* Co2Ga2Ge in P-3m1, no. 164: SCAN DOS near EF (about ±0.2 eV) 0.623 states/eV per atom
* Nb2W2CN3 in P3m1, no. 156: optPBE-vdW DOS near EF (about ±0.2 eV) 0.265 states/eV per atom
* Na4Cl3Br in Pm-3m, no. 221: GGA-PBEsol maximum phonon frequency at Γ (simulation cell) 196.5 cm-1
* ScTiN in P3m1, no. 156: PET-OMAD-S (machine-learned potential) (remark: without LO-TO splitting) highest phonon wavenumber at q = 0 (without LO–TO splitting) 559 cm-1
* ZrCu2Cd in Fm-3m, no. 225, at the lattice parameters of ZrCu2Ga: rMS-RPBEl DOS near EF (about ±0.2 eV) 0.324 states/eV per atom, mean Fermi speed 5.892 10⁵ m/s
* SnPbGe4S2Te4 in Cm, no. 8, +3% (001) biaxial strain: PET-OMAD-S (machine-learned potential) (remark: without LO-TO splitting) highest phonon wavenumber at q = 0 (without LO–TO splitting) 198 cm-1
* MgSc2GeO6 in P-3m1, no. 164, (0001) biaxial strain, ε∥ = +1.6%, ε⊥ = 0: r²SCAN (remark: doubtful) elastic strain energy 5.643 meV atom⁻¹
* ScZnGaSi in Pmmm, no. 47, at the lattice parameters of ScZnGaAl: SCAN DOS near EF (about ±0.2 eV) 0.421 states/eV per atom
* SrMg3SnN4 in Cm, +1.5% biaxial strain in the (001) plane: HSE min. optical phonon freq. at Γ (imag. as negative) 59.31 cm-1
* W3Mo3SnGe in R3, no. 146: r2SCAN+SOC cell volume per atom 15.9 Å³/atom
* TiV2Si2 in P4/mbm: PET-MAD-S 1.6 (machine-learned potential) (remark: without LO-TO splitting) highest phonon wavenumber at q = 0 (without LO–TO splitting) 515 cm-1
* NbIrCuPt in Pmmm, no. 47: HSE calculated energy band gap 0.00 eV
* Sn2SiGeO8 in I-4m2: GGA-PBEsol E_f -1.87 eV per atom
* Ti3Ta3C4Si2 in P3m1, no. 156: MS1 DOS near EF (about ±0.4 eV) 0.341 states/eV per atom
* ZrTiGe2O8 in Immm, at 10 GPa: PET-OMat-S (machine-learned potential) cell volume per atom 10.4 Å³/atom
* Na6OS2 in P-3m1, no. 164: HSE single-crystal elastic constant C13 24.13 GPa, single-crystal elastic constant C33 62.58 GPa, single-crystal elastic constant C44 26.21 GPa, ν_VRH 0.230, vL (polycrystal) 5.491 km/s, transverse elastic wave velocity in the polycrystal 3.250 km/s
* Ba2Eu2InGa3Al4 in I4mm, no. 107: GGA-PBEsol transverse elastic wave velocity in the polycrystal 2.072 km/s, θD^el 231.5 K
* Cu3Ag in P-6m2, no. 187: HSE min. optical phonon freq. at Γ (imag. as negative) 53.90 cm-1
* Pd2CuSn2 in P-3m1, no. 164: r2SCAN+SOC E_f -0.33 eV per atom
* Sn2SSeTe2 in Pm, no. 6: BEEF-vdW DOS near EF (about ±0.2 eV) 0.345 states/eV per atom
* Zn2Sc3InO8 in R-3m, no. 166: r2SCAN+D3(BJ)-ATM min. optical phonon freq. at Γ (imag. as negative) 96.16 cm-1, direction-averaged optical dielectric constant 4.119, directionally averaged long-wavelength refractive index 2.030, optical birefringence (extraordinary minus ordinary) -0.012
* Ba2Rh2Zn in R-3m, no. 166: HSE (remark: doubtful) DOS near EF (about ±0.2 eV) 0.441 states/eV per atom
* silver cadmium iodide in P-42m, no. 111: GFN1-xTB (tight binding) min. optical phonon freq. at Γ (imag. as negative) 38.62 cm-1
* GaN in P42/mnm, at 4 GPa: GW (G0W0@HSE06) calculated direct gap Eg,dir 3.739 eV; vs expt.: GaN (P63mc) at ambient pressure: band gap = 3.36 eV (300 K, direct)